aqueous cleavage of the Zn-O bond of Zn(OH)(H2O)2-OZn(OH)(H2O)2 (a cluster model of an oxide of In, Ga, Zn or Sn, such as IGZO or ITO) by two HF, pathway with the new ligand coordinating to the metal first, 3 additional explicit waters, preformed etchant complex at 1 mol/L / LC-ωPBE-D3(BJ)/SMD//B3LYP-D4 (remark: this method missed its lab check; the metal has fewer neighbors than in many solids, so may react far more easily than its film; the metal may hold too few waters; ωB97M-V's barriers on metals are below measured ones; forms with a further bridge, which can be much lower, were left out) / overall free-energy barrier ΔG‡ (25 °C, largest climb from the reactants or any earlier minimum) 43.9 kJ mol⁻¹ / log10 of the reaction rate per bond in 1/s from the Eyring equation at 25 °C with the preassociated etchant complex at 1 M 5.1
bare TiN(100), band of the Hf-Cl stretch of Cl bonded to Hf and Ti (2 modes per cell) at the reacting site after the step HfCl4 → HfCl3* + Cl*, 1.2 nm² cell / rev-vdW-DF2 (remark: not checked against measurements; the product may have lower forms; less sure, as it couples to atoms that were held) / IR intensity per cell with the field normal to the surface 23 km/mol
α-cristobalite SiO2(101) with 4.9 single silanols per nm², those unreacted O-H bonds that were held in place (5 per cell) around the step O-H* + Si(nPr)Cl3 → O-SiCl3* + C3H8, 1.6 nm² cell / finite-field PBEsol (remark: not checked against measurements; the product may have lower forms; each bond is taken as a local mode) / total IR int. of their str. modes (after step, out-of-plane E-field) 38 km/mol
the first transition state in the aqueous cleavage of the Ta-O bond of TaO(OH)2-OTaO(OH)2 (a cluster model of Ta2O5) by HF2⁻, 2 further explicit waters, etchant at 1 mol/L, a path on which the metal first binds the new group; at this point: Ta-F forms and H transfer / ωB97M-V/SMD//B3LYP-D4 / bond order (Wiberg) of the Ta–O linkage to the departing fragment 0.98 / q_IAO(central Ta) 1.95 e / q_IAO(leaving O) -0.84 e / Wiberg index of the developing Ta···F bond 0.11
amorphous In-Zn mixed oxide with a molar In-to-Zn ratio of 1:2, O atom (of a hydroxyl; neighbours Zn at 1.99 Å (which has 4 O), Zn at 2.00 Å (4 O), Zn at 2.15 Å (4 O); H at 0.987 Å; 0.99 Å from the defect) at interstitial H (charge +1; as a hydroxyl; nearest metals Zn at 2.3 Å, Zn at 2.5 Å, Zn at 2.5 Å, In at 2.6 Å and Zn at 2.7 Å) / r²SCAN ΔSCF (remark: a learned potential made the glass; without the cell's charged background, about 0.2 eV higher per unit of positive charge) / O 1s chemical shift in binding energy, referenced to the average of all O sites in the defect-free film 1.14 eV
SiF3CH3(ads) on CoSi2(110) with Co/Si termination / RPBE//rev-vdW-DF2 (remark: the same calculation in rev-vdW-DF2 missed its lab check) / ΔE_ads (negative for stable adsorption) 0.10 eV / E_form using CH4, SiH4, HF and H2 gases as references -3.27 eV
atomic N adsorbed on Mo(110) precovered with 2.7 CH2CHCH2 per nm², 1.12 nm² cell / rev-vdW-DF2 / minimum adsorbate–surface N–Mo distance 1.96 angstrom
isolated slab with 6 metal-atom layers built from bulk P21/c ZrO2 in the (001) orientation, 2×1 cell, bare, 1 Ca on Zr sites and 1 O vacancy per 54 Å² cell, dopants in the middle layers / r²SCAN+rVV10 (remark: not checked against measurements; the doped film is only metastable) / E_sol(Ca) per Ca, rocksalt CaO absorbed, monoclinic ZrO2 expelled 1.074 eV per Ca / absolute change on doping in the vacuum-level difference between the two faces 0.44 eV
amorphous InGaZnO4, O atom (bonded to 3 In and 1 Ga; 3.05 Å from the defect) at an O vacancy with one H 2.7 Å away (charge -1; as H on metal; the missing O was bonded to 1 In and 3 Zn; the metals nearest to the vacant site are In at 1.4 Å, Zn at 2.2 Å, Zn at 2.4 Å, Zn at 3.0 Å and In at 3.2 Å) / HSE06 on r²SCAN geometries (remark: such values missed their lab check; a learned potential made the glass; metals trap two of the electrons, and in HSE06 such forms are almost never as stable as charge +1; includes a lasting rearrangement of the glass) / electric quadrupole coupling constant C_Q of the O-17 nucleus -2.73 MHz
amorphous In-Zn mixed oxide with a molar In-to-Zn ratio of 1:3, O atom (bonded to 1 In and 3 Zn; 3.54 Å from the defect) at an O vacancy holding two H (charge 0; as two H on metals; the missing O was bonded to 1 In and 3 Zn; nearest metals In at 2.0 Å, Zn at 2.1 Å, Zn at 2.1 Å, Zn at 2.3 Å and In at 3.3 Å) / DFT (r2SCAN) (remark: not checked against measurements; a learned potential made the glass; with the core hole its sign may differ) / initial-state ΔBE(O 1s) vs. the O mean in the defect-free film -0.11 eV / initial-state contribution to the O 1s binding energy shift, referenced to the same atom with no defect present 0.07 eV
the gas-phase addition MoO2Cl2 + HF → MoO(OH)Cl2F / r²SCAN-D4//ωB97X-D3(BJ) (remark: not checked against measurements) / enthalpy of reaction at 298 K -28.0 kJ mol⁻¹
bixbyite In2O3 in No. 206, complex of Ti incorporated on the In sublattice and an In-site vacancy, at In sites with 6 O neighbors (average 2.18 Å) and 6 O neighbors (average 2.19 Å), spin moment 1 μB in the -1 charge state and 0 μB in the -2 charge state, with the -1 charge state in a metastable structure / hybrid DFT (HSE06) (remark: one charge is never the lowest (negative U); such energies were too low in their lab check) / optical ionization energy (vertical) for electron detrapping from charge -2 2.06 eV